Computed values

HSE gives the (0001) surface of ScAl2F9 (P-3m1) (ending in half a plane of F over Al, from the bulk band edges) a valence band maximum below the vacuum level of 12.85 eV.
r²SCAN+rVV10 with HSE06 band edges predicts that Ga vacancy in Ca5Ga2Sb6 (Pbam) has a (1+/0) defect level above the top of the valence band of 0.36 eV and a (1+/0) defect level below the bottom of the conduction band of 0.01 eV.
r²SCAN gives the neutral barium vacancy in BaGe₂P₂ (P4₂mc) (site 2a at 0 0 0, Ba-rich) a formation energy E_f of 4.18 eV.
r²SCAN+rVV10 with HSE06 band edges predicts that a native molybdenum interstitial in Cu₂MoSe₄ (copper molybdenum selenide) (P4̄2m) has an unpaired electron count at charge +1 of 1 and an unpaired electron count at charge 0 of 0.00.
r²SCAN with HSE06 band edges predicts that the aluminum vacancy in rock-salt aluminum nitride (remark: further charges may be stable) has an unpaired electron count at charge -2 of 1 and an unpaired electron count at charge -3 of 0.00.
r²SCAN with HSE06 band edges predicts that an aluminum-on-zirconium substitution in Ca₂Zr₃O₈ (calcium zirconium oxide) (C2/m) (site 2a at 0 0 0) (remark: further charges may be stable) has a ZPL of the conduction-band-to-defect transition (initial charge state 0) of 3.86 eV, an E_rel (e⁻ capture at q = 0) of 1.41 eV, an average phonon energy ⟨ħω⟩ for electron trapping at a defect of charge 0 of 61 meV, a S (Huang–Rhys, lower bound) for e⁻ capture at q = 0 of 23.1, a classical CC-diagram barrier to nonradiative electron trapping by a defect of charge 0 of 1.06 eV and an emission peak energy for radiative electron capture in charge state 0 of 2.45 eV.
r²SCAN with HSE06 band edges predicts that arsenic on the sulfur site in sinnerite (Cu₆As₄S₉) (site 1a at 0.25 0.49 1.01, in the growth that favours it most) has a formation energy at the VBM for charge state 0 of 0.66 eV and a formation energy at the VBM for charge state -1 of 0.70 eV.
r²SCAN gives carbon interstitial migration in boron nitride (zinc-blende, neutral) (remark: this method missed its lab check) a migration barrier in all three dimensions of 1.81 eV.
r²SCAN predicts that the boron–tungsten anti-site defect pair in omega-tungsten diboride (charge: 0) (remark: ends as another defect, in which an exchanged atom lies far from the site that it was given) has a close anti-site pair energy of 5.62 eV.
r²SCAN+rVV10 predicts that the (001) surface plane of Mg₂Sn₂AsP₃ (C2) (terminated by a half layer of As over Mg, from the bulk band edges) has an electron affinity χ of 3.33 eV.
HSE predicts that a random solid solution of Ca₃Ge₀.₀₉₅Sn₀.₉₀₅O (Pm3̄m) has a calculated band gap Eg of 0.38 eV.
r²SCAN with HSE06 band edges gives the oxygen vacancy in gallium niobate (C2/m) (site 4i at 0.14 0 0.02, in the growth that favours it most) a formation energy at the VBM for charge state +2 of -4.93 eV, a formation energy at the VBM for charge state +1 of -1.11 eV, a formation energy at the VBM for charge state 0 of 1.87 eV, a formation energy at the VBM for charge state -1 of 5.95 eV and a formation energy at the VBM for charge state -2 of 11.22 eV.
r²SCAN gives the (100) surface of CuAl5S8 (F-43m) (ending in half a plane of Cu over 2 S, from the bulk band edges) an electron affinity χ of 3.67 eV.
r²SCAN+rVV10 gives the (100) surface of InAlSb2 (P-4m2) (ending in AlSb over InSb, from the bulk band edges) an electron affinity χ of 3.90 eV.
HSE gives the (100) surface plane of yttrium oxyfluoride (Pnma) (terminated by F over Y, from the bulk band edges) an electron affinity χ of -0.83 eV.
r²SCAN gives the (010) surface of orthorhombic CoTe2 (Pnnm) (ending in Te over Co) an outward shift δz of outer Te atoms with respect to mid-slab of 0.05 Å.
PBE0 gives S on O's site next to Si on Hf's site in monoclinic HfO2 (P21/c) (remark: S_O–Si_Hf(+4) has rearranged away from the named sites; a level of S_O–Si_Hf may be missing) a (4+/0) defect level above the top of the valence band of 2.52 eV.
DD-RSH-CAM gives a fluorine-on-selenium substitution in guanajuatite (bismuth selenide) (site 4c at 0.22 0.25 0.3) a (1+/0) defect level above the top of the valence band of 1.47 eV and a (1+/0) defect level below the bottom of the conduction band of 0.00 eV.
HSE predicts that the (105) surface of Ba2Cu2CoO2S2 (I4/mmm) (ending in half a plane of O over Cu, from the bulk band edges) has a valence band maximum below the vacuum level of 4.13 eV.
r²SCAN with HSE06 band edges gives the boron vacancy in Zn₄B₆O₁₃ (I4̄3m) (in the growth that favours it most) a defect formation energy at mid-gap of 5.80 eV.
r²SCAN gives a dilute oxygen-on-nitrogen substitution in Nb₄Ni₂N (niobium nickel nitride) (Fd3̄m) (remark: with a chemical potential of -3.5 eV for the replaced atom) a dissolution energy from the elemental solute of -4.57 eV.
HSE predicts that a chlorine-on-carbon substitution in boron carbide (Cm) (site 2a at 0.57 0 0.92) has a zero-phonon energy for hole capture at a centre of charge 0 of 2.23 eV, a structural relaxation energy after a defect of charge 0 captures a hole of 0.30 eV, a mean energy of the phonons coupled to hole capture by a centre of charge 0 of 75 meV, a ΔEb (classical, nonradiative hole capture, q = 0) of 3.16 eV, an Eem (radiative h⁺ capture, initial charge 0) of 1.94 eV and an emission linewidth at room temperature for hole capture by the 0 charge state of 0.37 eV.
HSE predicts that the (100) surface plane of C₉H₇AgBF₄N₇ (P2₁/m) (terminated by 2 H over 2 H, 2 C (out of C₄N₂), 2 C, 2 C, 3 N, 2 H, C₂N₂ (out of C₄N₂), F and F, from the bulk band edges) has a valence band maximum below the vacuum level of 5.50 eV.
r²SCAN+rVV10 with HSE06 band edges predicts that an arsenic-on-germanium substitution in Ge₂SeS (Pmc2₁) (site 2b at 0.5 0.36 0.25) (remark: further charges may be stable) has a (1+/1−) defect level above the top of the valence band of 0.96 eV and a (1+/1−) defect level below the bottom of the conduction band of 0.59 eV.
HSE predicts that interstitial hydrogen paired with a boron-on-silicon substitution in β-silicon carbide has a M_tot (q = 0) of 0 μ_B.
r²SCAN with HSE06 band edges gives Sn on Bi's site in AgBi2InS5 (Cmc21) (site 4a at 0 0.35 0.28) (remark: further charges may be stable) a (1+/1−) defect level above the top of the valence band of 0.07 eV and a (1+/1−) defect level below the bottom of the conduction band of 1.80 eV.
r²SCAN gives the (101̄0) surface plane of SrGe₄O₉ (P321) (terminated by GeO (out of GeO₂) over O (out of GeO₂) and O, from the bulk band edges) a valence band maximum below the vacuum level of 8.32 eV.
r²SCAN predicts that the (001) surface of CaP4 (P21/c) (ending in half a plane of Ca over P) has a WF of 3.57 eV.
r²SCAN gives a random solid solution of Ni₃Si₀.₂₅Fe₀.₇₅ (Pm3̄m) an average nearest-neighbor distance d(Ni–Si) of 2.47 Å and an average nearest-neighbor distance d(Ni–Fe) of 2.48 Å.
r²SCAN+rVV10 with HSE06 band edges predicts that a tin-on-bismuth substitution in BiInS₃ (bismuth indium sulfide) (P2₁/m) (remark: further charges may be stable) has an emission linewidth at room temperature for hole capture by the -1 charge state of 0.33 eV.
r²SCAN with HSE06 band edges predicts that 3R-silver aluminate has a p-type pinning level above the valence band edge of -0.65 eV and an n-type Fermi-level limit below the conduction band edge of 0.57 eV.
r²SCAN+rVV10 predicts that the (001) surface plane of Cd₄TeSe₂S (I4̄2m) (terminated by a half layer of Cd over 2 Se, from the bulk band edges) has a valence band maximum below the vacuum level of 5.61 eV.